DFT results

* K₄Br₃Cl (space group Im3̄m): revPBE (remark: doubtful: it includes the strain energy of another functional's geometry) ΔE_mix vs. Pm3̄m KCl and Pm3̄m KBr 4.536 meV per atom